DFT results

compound & system & theory & remark & reverse activation barrier from the separately adsorbed products [eV] \\
\hline
reaction Si2H6* + F* → SiH3SiH2* + HF* on Si-terminated PtSi(011) (axes b < a < c) precovered with 5.1 F per nm² & surface cell area 1.58 nm² & RPBE//rev-vdW-DF2 & the surface itself rearranges; only an estimate, as no saddle converged & 1.72 \\